DFT results

We ran HISS on H_{i}-F_{O} in α-Al2O3 (space group #167) (net spin 0 μB at charge +2 and 1 μB at charge +1, in a metastable form at charge +2) (remark: one charge is never the lowest (negative U); the pair isn't bound at some charges; one vibration describes it poorly; from an extrapolated curve; such barriers missed their lab check, and real ones can be far lower) and found that its classical thermal barrier for electron capture from the 1D configuration-coordinate model, starting charge state +2 is 0.26 eV and its Marcus activation energy for electron capture by the defect in charge state +2 is 0.16 eV. We ran HSE06 on N_{O}-Ge_{Si} in quartz (SiO2) (space group #154) (in its lowest form at each charge) (remark: the supercell may bias an open shell's anisotropy; not checked against measurements) and found that its CTL (0/-1) referenced to the valence band edge, cell volume changed hydrostatically by -1.5% is 3.604 eV, its CTL (0/-1) referenced to the valence band edge, cell volume changed hydrostatically by +1.5% is 3.587 eV, its thermodynamic transition level ε(0/-1) relative to the valence band maximum under -2% biaxial strain in the (001) plane is 3.619 eV, its thermodynamic transition level ε(0/-1) relative to the valence band maximum under +2% biaxial strain in the (001) plane is 3.561 eV, its CTL (0/-1) from the valence band edge at -1% strain, [100] uniaxial loading, most favourable orientation is 3.604 eV and its CTL (0/-1) from the valence band edge at +1% strain, [100] uniaxial loading, most favourable orientation is 3.582 eV. When the reactant complex of the gas-phase ligand exchange Ti(N(CH3)2)2Cl2 + AlH3 → TiH(N(CH3)2)2Cl + AlH2Cl (singlet) is calculated with ωB97X-D3(BJ), the ΔS(298 K, 1 bar) relative to separated reactants is -179.6 J/(mol K), the bond length d_Ti–Al of the additional bond between the two reacting species is 2.81 Å, the Ti-Al Mayer bond order (extra bond between the reactants) is 0.23, the bond length d_N–Al of the additional bond between the two reacting species is 1.93 Å, the N-Al Mayer bond order (extra bond between the reactants) is 0.65 and the Hirshfeld fragment charge (first reactant) is 0.11 e. We ran r2SCAN on an O atom (bonded to 3 Ga; 3.48 Å from the defect) at an O vacancy holding two H (charge +2; as one H on metal and a hydroxyl; the missing O was bonded to 2 Ga and 1 Zn; nearest metals Zn at 1.7 Å, Ga at 1.8 Å, Ga at 3.1 Å, Ga at 3.3 Å and Ga at 3.3 Å) in a-GaZnO (Ga:Zn = 2:1) (remark: such values missed their lab check; a learned potential made the glass; includes a lasting rearrangement of the glass) and found that its ¹⁷O NMR quadrupolar coupling parameter C_Q is 6.40 MHz and its EFG tensor asymmetry is 0.41.